Simulation summary

SrMgB2O5 in P21/c, at 300 K | r2SCAN meta-GGA | wavenumber below which vibrational modes carry 50% of the heat current 65 cm^-1 | wavenumber below which vibrational modes carry 90% of the heat current 222 cm^-1
Ag2Ga2TeS3 in C2, at 300 K | r2SCAN meta-GGA | wavenumber below which vibrational modes carry 50% of the heat current 32 cm^-1 | wavenumber below which vibrational modes carry 90% of the heat current 122 cm^-1
CrVO4-type indium(III) phosphate, at 300 K | r2SCAN meta-GGA | wavenumber below which vibrational modes carry 50% of the heat current 64 cm^-1 | wavenumber below which vibrational modes carry 90% of the heat current 165 cm^-1
BaSiS3 in C2/c, at 300 K | r2SCAN+rVV10 | wavenumber below which vibrational modes carry 50% of the heat current 26 cm^-1 | wavenumber below which vibrational modes carry 90% of the heat current 53 cm^-1
Ruddlesden–Popper Sr3Ti2O7 in I4/mmm, at 300 K | r2SCAN meta-GGA | wavenumber below which vibrational modes carry 50% of the heat current 153 cm^-1 | wavenumber below which vibrational modes carry 90% of the heat current 368 cm^-1
Ba5Os3O15Cl in P63cm, at 300 K | r2SCAN meta-GGA | wavenumber below which vibrational modes carry 50% of the heat current 29 cm^-1 | wavenumber below which vibrational modes carry 90% of the heat current 130 cm^-1
Ca2GaTaO6 in P21/c, at 600 K | r2SCAN meta-GGA | wavenumber below which vibrational modes carry 50% of the heat current 79 cm^-1 | wavenumber below which vibrational modes carry 90% of the heat current 308 cm^-1
BaPdTeO6 in P312, at 300 K | r2SCAN meta-GGA | wavenumber below which vibrational modes carry 50% of the heat current 72 cm^-1 | wavenumber below which vibrational modes carry 90% of the heat current 250 cm^-1
Cd3Zn2TeSe4 in Imm2, at 300 K | r2SCAN+rVV10 | wavenumber below which vibrational modes carry 50% of the heat current 24 cm^-1 | wavenumber below which vibrational modes carry 90% of the heat current 88 cm^-1
LaCrO3 in R-3c, at 300 K | r2SCAN+U | wavenumber below which vibrational modes carry 50% of the heat current 115 cm^-1 | wavenumber below which vibrational modes carry 90% of the heat current 365 cm^-1
Ag2BeSnSe4 in I-42m, at 300 K | r2SCAN+rVV10 | wavenumber below which vibrational modes carry 50% of the heat current 37 cm^-1 | wavenumber below which vibrational modes carry 90% of the heat current 81 cm^-1
2H-SiC in P63mc, at 600 K | r2SCAN meta-GGA | wavenumber below which vibrational modes carry 50% of the heat current 201 cm^-1 | wavenumber below which vibrational modes carry 90% of the heat current 400 cm^-1
InAlWO6 in P-31c, at 300 K | r2SCAN meta-GGA | wavenumber below which vibrational modes carry 50% of the heat current 71 cm^-1 | wavenumber below which vibrational modes carry 90% of the heat current 178 cm^-1
CoPt3 in Pm-3m, at 600 K | r2SCAN meta-GGA | wavenumber below which vibrational modes carry 50% of the heat current 63 cm^-1 | wavenumber below which vibrational modes carry 90% of the heat current 140 cm^-1
Rb2PrCl5 in Pnma, at 300 K | r2SCAN+rVV10 | wavenumber below which vibrational modes carry 50% of the heat current 29 cm^-1 | wavenumber below which vibrational modes carry 90% of the heat current 80 cm^-1
rock-salt barium telluride, at 300 K | r2SCAN+rVV10 | wavenumber below which vibrational modes carry 50% of the heat current 55 cm^-1 | wavenumber below which vibrational modes carry 90% of the heat current 88 cm^-1
Sr4SbAsO in I4mm, at 600 K | r2SCAN+rVV10 | wavenumber below which vibrational modes carry 50% of the heat current 41 cm^-1 | wavenumber below which vibrational modes carry 90% of the heat current 202 cm^-1
Ca3BiN in P63/mmc, at 300 K | r2SCAN+rVV10 | wavenumber below which vibrational modes carry 50% of the heat current 79 cm^-1 | wavenumber below which vibrational modes carry 90% of the heat current 220 cm^-1
BaAl2Si2O8 in C2/c, at 300 K | r2SCAN meta-GGA | wavenumber below which vibrational modes carry 50% of the heat current 57 cm^-1 | wavenumber below which vibrational modes carry 90% of the heat current 391 cm^-1
Sr2Ag2SbP in P-6m2, at 300 K | r2SCAN+rVV10 | wavenumber below which vibrational modes carry 50% of the heat current 38 cm^-1 | wavenumber below which vibrational modes carry 90% of the heat current 119 cm^-1
BiZn2SbO6 in R3, at 300 K | r2SCAN meta-GGA | wavenumber below which vibrational modes carry 50% of the heat current 44 cm^-1 | wavenumber below which vibrational modes carry 90% of the heat current 234 cm^-1
barium digermanide (BaGe2) in Pnma, at 600 K | r2SCAN meta-GGA | wavenumber below which vibrational modes carry 50% of the heat current 29 cm^-1 | wavenumber below which vibrational modes carry 90% of the heat current 57 cm^-1
chalcopyrite CuBSe2, at 600 K | r2SCAN meta-GGA | wavenumber below which vibrational modes carry 50% of the heat current 46 cm^-1 | wavenumber below which vibrational modes carry 90% of the heat current 153 cm^-1
(VO)2P2O7 in Pbcn, at 600 K | r2SCAN+U | wavenumber below which vibrational modes carry 50% of the heat current 71 cm^-1 | wavenumber below which vibrational modes carry 90% of the heat current 361 cm^-1
RuSi2 in Cmce, at 300 K | r2SCAN meta-GGA | wavenumber below which vibrational modes carry 50% of the heat current 98 cm^-1 | wavenumber below which vibrational modes carry 90% of the heat current 223 cm^-1
BaFe2(P2O7)2 in P-1, at 600 K | r2SCAN+U | wavenumber below which vibrational modes carry 50% of the heat current 70 cm^-1 | wavenumber below which vibrational modes carry 90% of the heat current 294 cm^-1
Y3NiAlS7 in P63, at 600 K | r2SCAN meta-GGA | wavenumber below which vibrational modes carry 50% of the heat current 43 cm^-1 | wavenumber below which vibrational modes carry 90% of the heat current 101 cm^-1
Ge3AsP2 in C2/m, at 300 K | r2SCAN+rVV10 | wavenumber below which vibrational modes carry 50% of the heat current 54 cm^-1 | wavenumber below which vibrational modes carry 90% of the heat current 127 cm^-1
SmBi2O4Cl in P4/mmm, at 300 K | r2SCAN meta-GGA | wavenumber below which vibrational modes carry 50% of the heat current 60 cm^-1 | wavenumber below which vibrational modes carry 90% of the heat current 298 cm^-1
ZnGa2Te3S in P1, at 600 K | r2SCAN+rVV10 | wavenumber below which vibrational modes carry 50% of the heat current 36 cm^-1 | wavenumber below which vibrational modes carry 90% of the heat current 64 cm^-1
BaCaMn2O5 in P4/mmm, at 300 K | r2SCAN+U | wavenumber below which vibrational modes carry 50% of the heat current 97 cm^-1 | wavenumber below which vibrational modes carry 90% of the heat current 282 cm^-1
Sr5CaS6 in C2/m, at 300 K | r2SCAN+rVV10 | wavenumber below which vibrational modes carry 50% of the heat current 54 cm^-1 | wavenumber below which vibrational modes carry 90% of the heat current 124 cm^-1